{"formula": "hexagonal Hf₃Zr₃PtSb₂", "sg": "P6̄2m", "case": "(0001)-plane biaxial strain: +2%", "xc": "MS-B86bl", "density of electronic states g(E) within roughly 0.2 eV on either side of the Fermi level [states/eV per atom]": 0.524, "⟨σ∥⟩ (tension positive) [GPa]": 4.475}
{"formula": "tetragonal Cr₃Al₄", "sg": "I4/mmm", "xc": "TASK", "density of electronic states g(E) within roughly 0.2 eV on either side of the Fermi level [states/eV per atom]": 0.332, "spin polarisation near the Fermi level [%]": -12.77, "largest single-site spin moment (m_max) [μ_B]": 2.561}
{"formula": "ZrWS4", "sg": "P2/m", "xc": "r2SCAN+D3(BJ)", "density of electronic states g(E) within roughly 0.2 eV on either side of the Fermi level [states/eV per atom]": 0.545, "shear modulus (VRH average) [GPa]": 33.47, "E_VRH [GPa]": 80.75, "Poisson's ratio from the Hill-averaged bulk and shear moduli": 0.206}
{"formula": "Ce2Pt4ZnSn3", "sg": "P-4m2", "case": "-2.25% biaxial strain in the (110) plane", "xc": "SOGGA11", "density of electronic states g(E) within roughly 0.2 eV on either side of the Fermi level [states/eV per atom]": 1.915, "spin polarisation near the Fermi level [%]": 60.68, "largest single-site spin moment (m_max) [μ_B]": 0.679}
{"formula": "ZrTi2WC4", "sg": "C2/m", "xc": "DFT-LDA", "density of electronic states g(E) within roughly 0.2 eV on either side of the Fermi level [states/eV per atom]": 0.315}
{"formula": "tetragonal PdAuIn", "sg": "I4mm", "case": "under uniaxial strain of -1.5% in the [001] direction", "xc": "r2SCAN meta-GGA", "density of electronic states g(E) within roughly 0.2 eV on either side of the Fermi level [states/eV per atom]": 0.340, "average vF [10⁵ m/s]": 11.00, "elastic strain energy [meV atom⁻¹]": 0.937, "uniaxial normal stress (compression negative) [GPa]": -1.022}
{"formula": "monoclinic AuAl", "sg": "P2₁/m", "case": "under uniaxial strain of +1% in the [001] direction", "xc": "r2SCAN+rVV10", "density of electronic states g(E) within roughly 0.2 eV on either side of the Fermi level [states/eV per atom]": 0.220}
{"formula": "orthorhombic CaIrPb₂", "sg": "Cmcm", "case": "(001)-plane biaxial strain: -2%", "xc": "vdW-DF-cx", "density of electronic states g(E) within roughly 0.2 eV on either side of the Fermi level [states/eV per atom]": 0.509}
{"formula": "trigonal Au₇Si₂", "sg": "P3̄m1", "xc": "WC", "density of electronic states g(E) within roughly 0.2 eV on either side of the Fermi level [states/eV per atom]": 0.320}
{"formula": "Pt5RuZn4", "sg": "P4/mmm", "xc": "PBEsol+SOC", "density of electronic states g(E) within roughly 0.2 eV on either side of the Fermi level [states/eV per atom]": 0.578}
{"formula": "tetragonal Cu₈SnGe", "sg": "P422", "xc": "mBEEF", "density of electronic states g(E) within roughly 0.2 eV on either side of the Fermi level [states/eV per atom]": 0.246}
{"formula": "tetragonal SiPd₂", "sg": "I4/mmm", "xc": "GGA-PBEsol", "density of electronic states g(E) within roughly 0.2 eV on either side of the Fermi level [states/eV per atom]": 0.350}